Calculated properties

According to HSE06 on r²SCAN geometries, the F-43m InP host with beryllium incorporated at 3.12% of the indium lattice positions (6.1×10²⁰ cm⁻³) (periodic array of neutral dopants, at the undoped r2SCAN+rVV10 lattice, no spin-orbit coupling) (remark: not checked against measurements) has a band velocity relative to the undoped band's (corrected for the array's band folding, at the Fermi surface) of 0.98, a spectral weight kept by the unfolded band (at the Fermi surface) of 98 %, a share of the band on Be (at the Fermi surface) of 0.4 % and a share of the band on the replaced atom before doping (at the Fermi surface) of 0.8 %. At the LAK on r²SCAN geometries level, 4H-SiC (space group P6₃mc) in which As replaces 2.78% of the Si atoms (1.3×10²¹ cm⁻³) (periodic array of neutral dopants, site beside 4 C (quasi-cubic), at the undoped r2SCAN lattice, site symmetry 3m, no spin-orbit coupling) (remark: not checked against measurements; another form is close in energy, and other methods may prefer it) shows a band velocity relative to the undoped band's (corrected for the array's band folding, at the Fermi surface) of 0.97, a spectral weight kept by the unfolded band (at the Fermi surface) of 93 %, a share of the band on As (at the Fermi surface) of 7.0 % and a share of the band on the replaced atom before doping (at the Fermi surface) of 1.9 %. According to LAK on r²SCAN geometries, diamond-structure Ge (Fd-3m) in which C replaces 0.463% of the atoms (N_C = 2.0×10²⁰ cm⁻³) (periodic array of neutral dopants, at the undoped r2SCAN lattice, no spin-orbit coupling, conduction band edge taken at L) (remark: not checked against measurements) has a band velocity relative to the undoped band's (corrected for the array's band folding, conduction band, at the level that one electron per dopant would reach) of 0.96, a spectral weight kept by the unfolded band (conduction band, at the level that one electron per dopant would reach) of 86 %, a share of the band on C (conduction band, at the level that one electron per dopant would reach) of 2.1 % and a share of the band on the replaced atom before doping (conduction band, at the level that one electron per dopant would reach) of 0.5 %. According to LAK on r²SCAN geometries, InGaZnO4 (R3m) with Hf on 11.1% of the Ga sites (1.4×10²¹ cm⁻³) (crystal with Ga and Zn in separate layers, periodic array of neutral dopants, at the undoped r2SCAN lattice, no spin-orbit coupling) (remark: not checked against measurements) has a band velocity relative to the undoped band's (corrected for the array's band folding, at the Fermi surface) of 0.99, a spectral weight kept by the unfolded band (at the Fermi surface) of 98 %, a share of the band on Hf (at the Fermi surface) of 1.1 % and a share of the band on the replaced atom before doping (at the Fermi surface) of 1.9 %.